First-principles data

## SiO2(101) (α-cristobalite, 4.9 single silanols/nm²), reaction O-Ga(NMe2)2* + H2O → O-Ga(NMe2)(OH)* + HNMe2 (co-reactant's ligand exchange; following O-H* + Ga(NMe2)3 → O-Ga(NMe2)2* + HNMe2; the grafted Ga is bonded to one O and one OH of the surface), 1.63 nm² cell
RPBE//r2SCAN+rVV10 results
remark: r2SCAN+rVV10 missed its lab check on barriers; a barrierless path may exist
activation energy from the adsorbed state: 0.16 eV
barrier height measured from the separated reactants: -0.26 eV
reverse energy barrier from the product state before desorption: 0.86 eV
overall kinetic barrier (largest E_later − E_earlier over all pairs of states, counting desorption): 0.62 eV

## clean Ge(001)-(2×1) apart from the reaction site, reaction CH3* → CH2* + H* (decomposition of an adsorbed fragment; the group's H moves to a surface Ge atom that is three or more bonds from its site) at the two atoms of one dimer (Ge-CH3 and Ge-H), 2.56 nm² cell
HSE06-D3(BJ)//r2SCAN+rVV10 results
remark: r2SCAN+rVV10 missed its lab check on barriers; a lower path may exist; may be too high, as neighbouring dimers tilt alike at a saddle
reaction barrier: 3.17 eV